reaction Al(iPr-amd)(C2H5)2* → Al(iPr-amd)(C2H5)* + C2H5* on Al-terminated Ni2Al3(10-11), iPr-amd: N,N'-diisopropylacetamidinate; harmonic transition-state theory on rev-vdW-DF2 (remark: this method missed its lab check on barriers); log10 of the forward rate constant in s⁻¹ at 200 °C 3.2; log10 of the forward rate constant in s⁻¹ at 300 °C 4.9; log10 of the forward rate constant in s⁻¹ at 400 °C 6.1; log10(k_rev/s⁻¹) at 300 °C, per site at unit coverages -4.7; log10 of the reaction probability per incident gas molecule at 300 °C -2.5
α-cristobalite SiO2(101) with 4.9 single silanols per nm², reaction La-O-H* + InMe3 → La-O-InMe2* + CH4 (next cycle's ligand exchange; following O-H* + LaCp3 → O-La(C5H5)2* + CpH and then O-La(C5H5)2* + H2O → O-La(C5H5)(OH)* + CpH and then O-La(C5H5)(OH)* + H2O → O-La(OH)2* + CpH; the grafted La is bonded to two O and two OH of the surface), 1.63 nm² cell; r2SCAN+rVV10 (remark: this method missed its lab check on barriers; a higher saddle may lie on the way; the reference surface relaxed to a lower form; the starting fragment isn't quite the equation's); barrier height ΔE‡ referenced to the adsorbed reactant state 0.93 eV; transition-state energy relative to the separated reactants -0.30 eV; activation barrier for the reverse reaction, starting from the adsorbed products 1.63 eV
zinc-blende gallium arsenide, Pd_Ga, most stable configuration of each charge state; r²SCAN (remark: the spin is unsure); relaxation volume in charge state 0 0.4 Å3; dE_f/dε for biaxial strain in the (001) plane, tension positive, q = 0 -2 meV/%; strain derivative of the defect formation energy under uniaxial tension along [110], charge state 0 -1 meV/%
bare GaAs(111)B-(2×2), neutral Se atom on As's site, lateral cell area of 1.66 nm²; r2SCAN+rVV10 (remark: this method missed its lab check; the dopant has lost some of that site's bonds); segregation energy from layer 5 to the adatom position, negative if favorable -0.12 eV
bare tetragonal SrTiO3(001), TiO2-ended, ordered monolayer of the thiol C6H6S (R-SH → RS* + H*, R = phenyl, H* on a surface anion), 2.2 molecules per nm², 2 per cell; BEEF-vdW on rev-vdW-DF2 geometries (remark: not checked against measurements); grafting energy per molecule from the vapour onto the ungrafted surface (favourable when negative) -1.26 eV
Hdmap adsorbed on Al/Cu-terminated η2-CuAl(001) (axes b < c < a), Hdmap: 1-dimethylamino-2-propanol; rev-vdW-DF2 (remark: this method missed its lab check on binding energies); adsorption free energy in the harmonic approximation at 200 °C and 10 Pa -0.05 eV; adsorption free energy in the harmonic approximation at 300 °C and 10 Pa 0.24 eV; adsorption free energy in the harmonic approximation at 400 °C and 10 Pa 0.53 eV
amorphous Ga2O3, O atom (bonded to 3 Ga; 2.83 Å from the defect) at an O vacancy (charge 0; the missing O was bonded to 3 Ga; nearest metals Ga at 1.4 Å, Ga at 1.7 Å, Ga at 2.5 Å, Ga at 3.3 Å and Ga at 3.4 Å); r²SCAN (remark: not checked against measurements; a learned potential made the glass; with the core hole its sign may differ); initial-state O 1s binding energy relative to the average for oxygen in the defect-free film 0.69 eV; initial-state contribution to the O 1s binding energy shift, referenced to the same atom with no defect present 0.18 eV
SrO in Fm-3m, (110) surface, 16.4 Å slab, with a stepped cut in a cell of 5.16 × 7.30 Å; r²SCAN (remark: may be a surface state); binding energy of the highest occupied state relative to the vacuum level 3.80 eV
m-hafnium oxide, C_O-Sn_Hf, O site in a shell of 3 Hf, mean radius 2.08 Å, charge states 0 and -1 with net moments of 2 μB and 1 μB respectively, the -1 state being metastable; HISS (remark: one charge is never the lowest (negative U); the spin is unsure); mass-weighted atomic displacement between the relaxed 0 and -1 charge states 2.56 amu^½ Å; largest atomic displacement between the 0 and -1 charge states 0.14 Å
one F atom on free-standing monolayer 1H-MoS2 with one S vacancy in the upper face, at the transition state for passing through; r2SCAN+rVV10 (remark: bonds of the sheet break open; within the noise); 3rd largest harmonic wavenumber from the guest-only partial Hessian (sheet fixed) 87 1/cm
gas-phase dissociative electron attachment e⁻ + AlMe2(NEt2) → AlMe2⁻ + NEt2; CCSD(T)//ωB97X-D3(BJ) (remark: not checked against measurements); E_th (thermochemical, 0 K) 3.14 eV
tetragonal lead titanate in P4mm, tetragonal, P_O, 2c site, 2-fold coordinated by titanium, average site–Ti distance 1.97 Å; r²SCAN; no. of unpaired e⁻ (charge +7) 0.0; no. of unpaired e⁻ (charge +6) 1; no. of unpaired e⁻ (charge +5) 0.0; no. of unpaired e⁻ (charge -1) 0.0; μ_P in the PAW sphere at defect charge state q = +6 0.24 μ_B
wurtzite aluminum nitride in P6_3mc, hexagonal, Ca_Al-O_N, charge +1, spin 1/2, about C1 symmetry, nucleus: Al with 4 N at 1.86 to 1.91 Å, 1.91 Å from the atom with the most spin; r2SCAN on HSE06 geometries; aluminum-27 nuclear quadrupole coupling eQV_zz/h 6.16 MHz; spin density integrated over the atom's Voronoi cell -0.006 electrons
amorphous In-Ga-Zn oxide (In:Ga:Zn = 2:3:1), Ga atom (bonded to 4 O; 3.72 Å from the defect) at an O vacancy holding one H (charge +1; as H on metal; the missing O was bonded to 2 Ga and 1 Zn; nearest metals Ga at 1.7 Å, Zn at 2.2 Å, Ga at 2.2 Å, Zn at 2.8 Å and Ga at 3.2 Å); LAK on r2SCAN geometries (remark: such values missed their lab check; a learned potential made the glass; includes a lasting rearrangement of the glass); C_Q (e²qQ/h) of ⁷¹Ga -16.1 MHz
amorphous phase of In-Ga-Zn-O with 5:1:6 cation stoichiometry, O atom (bonded to 2 In and 2 Zn at 2.06 to 2.17 Å), no defects, quench #6; HSE06 on r2SCAN geometries (remark: such values missed their lab check; a learned potential made the glass); C_Q(¹⁷O) -2.08 MHz
bond scission of adsorbed CH2CHCCCHCHC that gives CHCHCCCHCHC* and H* on iridium (100); harmonic transition-state theory on optB88-vdW//rev-vdW-DF2 (remark: the same calculation in rev-vdW-DF2 missed its lab check on barriers); log10 of the forward rate constant in s⁻¹ at 200 °C 9.9; log10 of the forward rate constant in s⁻¹ at 300 °C 10.5; log10 of the forward rate constant in s⁻¹ at 400 °C 10.9; log10(k_rev/s⁻¹) at 300 °C, per site at unit coverages 7.4
aqueous [Zr(C6H6NO6)(OH)(H2O)3] complex, dodecahedral, singlet, ligand bound by 1 amine N and 3 carboxyl O; ligand, in any protonation state: nitrilotriacetate; ωB97M-V/SMD//B3LYP-D4 with no outer waters; orbital energy of the HOMO -10.171 eV; orbital energy of the possibly diffuse LUMO 0.610 eV; implicit solvation energy -260.2 kJ/mol; dipole magnitude 13.49 D
EtOH adsorbed on bare NiO(100), coverage 0.73 per nm², intact; r2SCAN+rVV10 (remark: no Hubbard U); length of the shortest adsorbate-to-surface O-Ni bond 2.10 Å; r_min(H···O), hydrogen bond O–H···O with adsorbate as H donor 2.03 Å; maximum adsorption-induced C–O bond length change 0.017 Å; maximum adsorption-induced O–H bond length change 0.015 Å
MgZnO2 (Pmc2₁) with 12.5% Al substitution for Zn (2.6×10²¹ cm⁻³), ordered alloy, periodic dopants in charge state q = 0, undoped lattice parameters from r2SCAN, w/o SOC; LAK on r2SCAN geometries (remark: the same calculation in HSE06 missed its lab check); Fermi level relative to the valence band maximum 4.400 eV; blue shift of the absorption edge 1.572 eV; optical effective mass of electrons m*_opt 0.603 m_e; ω_p (unscreened) 2.46 eV
amorphous indium-gallium oxide (1:2 In:Ga), Ga atom (bonded to 4 O; to 5 O without the defect; 2.37 Å from the defect) at an O vacancy holding one H (charge +1; as H on metal; the missing O was bonded to 1 In and 3 Ga; nearest metals Ga at 1.9 Å, Ga at 1.9 Å, Ga at 2.4 Å, In at 2.7 Å and Ga at 3.2 Å); r²SCAN (remark: not checked against measurements; a learned potential made the glass; without the cell's charged background, about 0.2 eV higher per unit of positive charge; with the core hole its sign may differ); initial-state Ga 1s binding energy relative to the average for gallium in the defect-free film 0.42 eV; initial-state contribution to the Ga 1s binding energy shift, referenced to the same atom with no defect present 0.30 eV
an extra Co atom in borophosphosilicate glass with three B and two P to 14 Si, mean over cells' lowest sites; HSE06 on r2SCAN geometries (remark: not checked against measurements; the glass is a bond-switching model); (+2/+1) thermodynamic transition level above the valence band edge 2.91 eV; (+1/0) thermodynamic transition level above the valence band edge 4.13 eV; (0/-1) thermodynamic transition level above the valence band edge 4.98 eV
tetragonal germanium dioxide, Si_Ge-V_Ge, charge -3, spin 1/2, about C1 symmetry, nucleus: Si with 6 O at 1.76 to 1.81 Å, part of the defect, 1.8 Å from the atom with the most spin; r2SCAN on HSE06 geometries (remark: the isotropic part lacks core polarization); isotropic hyperfine interaction with the ²⁹Si nucleus 23.6 MHz; anisotropic ²⁹Si hyperfine constant b (A∥ = a + 2b) -0.59 MHz
bare cubic TaN(100), distorted, reaction MoO2Cl* → MoO2* + Cl* (further dissociation; following MoO2Cl2 → MoO2Cl* + Cl*; the grafted Mo is bonded to one N and one Ta of the surface), 1.54 nm² cell; r2SCAN+rVV10 (remark: not checked against measurements; its electronic state is in doubt; other bonds change too; the ideal slab's distortion is peculiar to this cell; the starting surface has a lower form); energy of the products relative to the reactants -1.00 eV
an adatom of Pd on free-standing monolayer 1T-SnSe2; r2SCAN+rVV10; stable charge state at midgap Fermi level 0.00 e